* two-atom system of uncharged He and Sc in free space, lowest electronic state found, relative to the separate atoms: scalar-relativistic r2SCAN (remark: not checked against measurements) interaction energy ΔE_int at 3.25 Å 0.072 eV, interaction energy ΔE_int at 3.5 Å 0.046 eV
* two-atom system of uncharged B and F in free space, lowest electronic state found, relative to the separate atoms: scalar-relativistic r2SCAN (remark: not checked against measurements) interaction energy ΔE_int at 0.25 Å 702.9 eV, interaction energy ΔE_int at 0.3 Å 480.6 eV, interaction energy ΔE_int at 0.35 Å 348.8 eV, interaction energy ΔE_int at 0.4 Å 260.5 eV, interaction energy ΔE_int at 0.45 Å 192.4 eV, interaction energy ΔE_int at 0.5 Å 139.3 eV
* two-atom system of uncharged C and Pt in free space, lowest electronic state found, relative to the separate atoms: scalar-relativistic PBE0 (remark: not checked against measurements; lacks spin-orbit coupling, which matters here) interaction energy ΔE_int at 1.4 Å -3.405 eV, interaction energy ΔE_int at 1.5 Å -5.317 eV
* two-atom system of uncharged Xe and Tl in free space, lowest electronic state found, relative to the separate atoms: scalar-relativistic CCSD(T) (remark: not checked against measurements) interaction energy ΔE_int at 1.1 Å 250.8 eV
* an isolated pair of neutral Li and In atoms, lowest electronic state found, relative to the separate atoms: scalar-relativistic MP2 (remark: not checked against measurements) interaction energy ΔE_int at 0.1 Å 9840.9 eV, interaction energy ΔE_int at 0.125 Å 6782.9 eV, interaction energy ΔE_int at 0.15 Å 4934.2 eV, interaction energy ΔE_int at 0.2 Å 2931.3 eV, interaction energy ΔE_int at 0.25 Å 1891.5 eV, interaction energy ΔE_int at 0.3 Å 1260.1 eV
* an isolated pair of neutral Ni and Cs atoms, lowest electronic state found, relative to the separate atoms: scalar-relativistic r2SCAN (remark: not checked against measurements) interaction energy ΔE_int at 0.3 Å 9306.1 eV, interaction energy ΔE_int at 0.35 Å 6250.6 eV, interaction energy ΔE_int at 0.4 Å 4389.5 eV, interaction energy ΔE_int at 0.45 Å 3106.4 eV, interaction energy ΔE_int at 0.5 Å 2214.7 eV, interaction energy ΔE_int at 0.6 Å 1207.4 eV
* two-atom system of uncharged H and Ir in free space, lowest electronic state found, relative to the separate atoms: scalar-relativistic Hartree-Fock (remark: not checked against measurements) interaction energy ΔE_int at 0.3 Å 514.1 eV, interaction energy ΔE_int at 0.35 Å 354.5 eV, interaction energy ΔE_int at 0.4 Å 251.6 eV
* two-atom system of uncharged F and Si in free space, lowest electronic state found, relative to the separate atoms: scalar-relativistic ωB97M-V (remark: not checked against measurements) interaction energy ΔE_int at 0.35 Å 860.2 eV, interaction energy ΔE_int at 0.4 Å 608.5 eV, interaction energy ΔE_int at 0.45 Å 444.5 eV, interaction energy ΔE_int at 0.5 Å 335.1 eV, interaction energy ΔE_int at 0.6 Å 207.3 eV, interaction energy ΔE_int at 0.7 Å 131.7 eV
* two-atom system of uncharged B and Ag in free space, lowest electronic state found, relative to the separate atoms: scalar-relativistic r2SCAN (remark: not checked against measurements) interaction energy ΔE_int at 0.4 Å 922.4 eV, interaction energy ΔE_int at 0.45 Å 672.6 eV, interaction energy ΔE_int at 0.5 Å 504.0 eV, interaction energy ΔE_int at 0.6 Å 295.4 eV, interaction energy ΔE_int at 0.7 Å 170.4 eV, interaction energy ΔE_int at 0.8 Å 98.08 eV
* two-atom system of uncharged Cl and Ta in free space, lowest electronic state found, relative to the separate atoms: scalar-relativistic ωB97M-V (remark: not checked against measurements; lacks spin-orbit coupling, which matters here) interaction energy ΔE_int at 1.6 Å 5.670 eV, interaction energy ΔE_int at 1.8 Å -1.004 eV, interaction energy ΔE_int at 2 Å -3.597 eV
* two-atom system of uncharged Ge and Pb in free space, lowest electronic state found, relative to the separate atoms: scalar-relativistic Hartree-Fock (remark: not checked against measurements; lacks spin-orbit coupling, which matters here) interaction energy ΔE_int at 1.1 Å 139.8 eV, interaction energy ΔE_int at 1.2 Å 89.02 eV, interaction energy ΔE_int at 1.3 Å 57.56 eV, interaction energy ΔE_int at 1.4 Å 37.65 eV, interaction energy ΔE_int at 1.5 Å 24.81 eV, interaction energy ΔE_int at 1.6 Å 16.41 eV
* an isolated pair of neutral P and Cs atoms, lowest electronic state found, relative to the separate atoms: scalar-relativistic ωB97M-V (remark: not checked against measurements) interaction energy ΔE_int at 0.6 Å 889.4 eV, interaction energy ΔE_int at 0.7 Å 539.8 eV, interaction energy ΔE_int at 0.8 Å 343.6 eV, interaction energy ΔE_int at 0.9 Å 231.5 eV, interaction energy ΔE_int at 1 Å 161.5 eV, interaction energy ΔE_int at 1.1 Å 112.0 eV
* two-atom system of uncharged F and Y in free space, lowest electronic state found, relative to the separate atoms: scalar-relativistic PBE0 (remark: not checked against measurements) interaction energy ΔE_int at 0.15 Å 11523.4 eV, interaction energy ΔE_int at 0.2 Å 6772.3 eV, interaction energy ΔE_int at 0.25 Å 4276.6 eV, interaction energy ΔE_int at 0.3 Å 2804.8 eV, interaction energy ΔE_int at 0.35 Å 1907.8 eV, interaction energy ΔE_int at 0.4 Å 1344.8 eV
* an isolated pair of neutral P and Ir atoms, lowest electronic state found, relative to the separate atoms: scalar-relativistic PBE0 (remark: not checked against measurements) interaction energy ΔE_int at 0.6 Å 894.9 eV, interaction energy ΔE_int at 0.7 Å 528.3 eV, interaction energy ΔE_int at 0.8 Å 321.9 eV
* two-atom system of uncharged S and K in free space, lowest electronic state found, relative to the separate atoms: scalar-relativistic r2SCAN (remark: not checked against measurements) interaction energy ΔE_int at 1.6 Å 6.863 eV, interaction energy ΔE_int at 1.8 Å 2.178 eV, interaction energy ΔE_int at 2 Å -0.413 eV, interaction energy ΔE_int at 2.2 Å -1.766 eV
* Zr + Zr system (two neutral atoms in free space), lowest electronic state found, relative to the separate atoms: scalar-relativistic CCSD(T) (remark: not checked against measurements) interaction energy ΔE_int at 0.3 Å 9837.8 eV, interaction energy ΔE_int at 0.5 Å 2389.3 eV, interaction energy ΔE_int at 0.6 Å 1315.3 eV, interaction energy ΔE_int at 0.7 Å 790.0 eV, interaction energy ΔE_int at 0.8 Å 494.7 eV, interaction energy ΔE_int at 0.9 Å 312.4 eV
* an isolated pair of neutral W and Pb atoms, lowest electronic state found, relative to the separate atoms: scalar-relativistic Hartree-Fock (remark: not checked against measurements) interaction energy ΔE_int at 0.45 Å 7980.6 eV, interaction energy ΔE_int at 0.5 Å 5545.9 eV, interaction energy ΔE_int at 0.6 Å 2861.9 eV, interaction energy ΔE_int at 0.7 Å 1596.6 eV, interaction energy ΔE_int at 0.8 Å 932.6 eV, interaction energy ΔE_int at 0.9 Å 565.4 eV
* two-atom system of uncharged Mn and Kr in free space, lowest electronic state found, relative to the separate atoms: scalar-relativistic LDA (remark: not checked against measurements) interaction energy ΔE_int at 2 Å 1.897 eV, interaction energy ΔE_int at 2.2 Å 0.870 eV, interaction energy ΔE_int at 2.4 Å 0.419 eV, interaction energy ΔE_int at 2.6 Å 0.202 eV, interaction energy ΔE_int at 2.8 Å 0.085 eV, interaction energy ΔE_int at 3 Å 0.016 eV
* two-atom system of uncharged Zn and In in free space, lowest electronic state found, relative to the separate atoms: scalar-relativistic r2SCAN (remark: not checked against measurements) interaction energy ΔE_int at 2.2 Å 0.438 eV, interaction energy ΔE_int at 2.4 Å -0.166 eV, interaction energy ΔE_int at 2.6 Å -0.382 eV
* two-atom system of uncharged Na and Ag in free space, lowest electronic state found, relative to the separate atoms: scalar-relativistic r2SCAN (remark: not checked against measurements) interaction energy ΔE_int at 1.8 Å 1.667 eV, interaction energy ΔE_int at 2 Å -0.163 eV, interaction energy ΔE_int at 2.2 Å -1.024 eV
* two-atom system of uncharged Cr and Xe in free space, lowest electronic state found, relative to the separate atoms: scalar-relativistic LDA (remark: not checked against measurements) interaction energy ΔE_int at 1.3 Å 51.58 eV, interaction energy ΔE_int at 1.4 Å 34.59 eV, interaction energy ΔE_int at 1.5 Å 23.32 eV, interaction energy ΔE_int at 1.6 Å 15.74 eV, interaction energy ΔE_int at 1.8 Å 7.146 eV, interaction energy ΔE_int at 2 Å 3.287 eV
* two-atom system of uncharged Cl and Sb in free space, lowest electronic state found, relative to the separate atoms: scalar-relativistic PBE0 (remark: not checked against measurements) interaction energy ΔE_int at 1.2 Å 66.41 eV, interaction energy ΔE_int at 1.3 Å 44.02 eV, interaction energy ΔE_int at 1.4 Å 28.28 eV, interaction energy ΔE_int at 1.5 Å 17.36 eV, interaction energy ΔE_int at 1.6 Å 9.903 eV, interaction energy ΔE_int at 1.8 Å 1.593 eV
* two-atom system of uncharged Sr and Ru in free space, lowest electronic state found, relative to the separate atoms: scalar-relativistic ωB97M-V (remark: not checked against measurements; the basis may hold a barely bound electron too tightly) interaction energy ΔE_int at 0.4 Å 4861.8 eV
* an isolated pair of neutral Mg and Ga atoms, lowest electronic state found, relative to the separate atoms: scalar-relativistic Hartree-Fock (remark: not checked against measurements) interaction energy ΔE_int at 1.1 Å 40.37 eV, interaction energy ΔE_int at 1.2 Å 27.81 eV, interaction energy ΔE_int at 1.3 Å 19.78 eV, interaction energy ΔE_int at 1.4 Å 14.36 eV, interaction energy ΔE_int at 1.5 Å 10.55 eV, interaction energy ΔE_int at 1.6 Å 7.775 eV